DFT results

compound  symmetry  case  theory  average electron effective mass [m_e]
LaHfNO2  I212121, orthorhombic  -  r2SCAN  0.67
NaLiY2Se4  Cm, monoclinic  -  r2SCAN  0.47
Ga3PAs2  P3m1, trigonal  at 4 GPa  GLLB-SC  0.18
GaAlN2  P3m1  +1.5% biaxial strain in the (0001) plane  revPBE+D3(BJ)  0.24